Ni2PdSn in Fm-3m / DFT-PBEsol / density 10.49 g/cm3 / average distance from each atom to its closest neighbor 2.602 Å / cell parameter a 6.008 Å / mean distance between the palladium site and the 8 closest atoms 2.602 Å
BaSrTi2O6 in Fm-3m, +2.4% biaxial strain in the (110) plane / DFT (LDA) / density 5.618 g/cm3 / average distance from each atom to its closest neighbor 2.122 Å / shortest center-to-vertex distance in the Ti coordination polyhedron 1.963 Å / distance from titanium to the furthest atom in its first coordination sphere 2.001 Å / (110) out-of-plane strain -1.436 %
YScGaN3 in I4mm / DFT-PBEsol / density 5.647 g/cm3 / average distance from each atom to its closest neighbor 2.129 Å / cell parameter a 3.209 Å / c lattice constant 14.02 Å / mean distance between the gallium site and the 6 closest atoms 2.311 Å
AgLiS in Cmcm / DFT (LDA) / density 4.763 g/cm3 / average distance from each atom to its closest neighbor 2.373 Å / cell parameter a 4.521 Å / unit cell dimension b 6.422 Å / c lattice constant 7.055 Å / mean distance between the lithium site and the 3 closest atoms 2.402 Å